Calculated properties

Task: estimate the SevenNet-0 (machine-learned potential) result for Y2Cu2Te (space group #187).
Answer: formation energy -0.75 eV per atom